crystal & symmetry & theory & real dielectric function ε1(633 nm) & imaginary part of the dielectric function at 633 nm \\
\hline
La6GeAs3Cl2 & C2/m & r2SCAN+rVV10 & 4.3 & 5.2 \\
SrCaB12 & P4/mmm & r2SCAN meta-GGA & 10 & 0.14 \\
Sn4S5 & I4/m & r2SCAN+rVV10 & 12 & 4.4 \\
Mg5GaSn4 & P4/mmm & r2SCAN meta-GGA & -15 & 27 \\
LaPd5 & P6/mmm & r2SCAN meta-GGA & -2.3 & 23 \\
Y4InSi3 & Pmm2 & r2SCAN meta-GGA & 7.5 & 12 \\
Sr2MgAg & P4/mmm & r2SCAN meta-GGA & -0.21 & 8.8 \\
Nb12RuAl3 & Pmmm & r2SCAN meta-GGA & -7.9 & 32 \\
La2Mg2Al15 & R-3m & r2SCAN meta-GGA & -28 & 31 \\
Y6Ge2PS3 & C2/m & r2SCAN meta-GGA & 4.8 & 9.0 \\
ScZrIr6 & P4/mmm & r2SCAN meta-GGA & -3.3 & 27 \\
Ba2CaRuO6 & Fm-3m & r2SCAN meta-GGA & 7.9 & 3.9 \\
Ti4Ni5Cu & P4/mmm & r2SCAN meta-GGA & 5.5 & 15 \\
LaPt2Cu3 & Cmmm & r2SCAN meta-GGA & -4.2 & 26 \\
Y6As2TeS3 & C2/m & r2SCAN meta-GGA & 0.46 & 2.7 \\
La2Cu4InGa3 & P-4m2 & r2SCAN meta-GGA & -4.1 & 14 \\